GFN1-xTB (tight binding) gives a 2D sheet of W2SSe3 (uniaxial strain of +1% in the sheet plane, transverse to the shortest primitive vector) a directionally averaged hole effective mass (harmonic mean) of 0.778 m0, a strain energy per atom of 1.010 meV per atom and a σ2D (uniaxial, tensile positive) of 1.042 N/m.

GGA-PBEsol gives SnSiO4 (P21/c, monoclinic) (+1% uniaxial strain parallel to [100]) a directionally averaged hole effective mass (harmonic mean) of 1.410 m0, a strain energy per atom of 0.651 meV per atom and a longitudinal stress in uniaxial tension (+) or compression (−) of 2.399 GPa.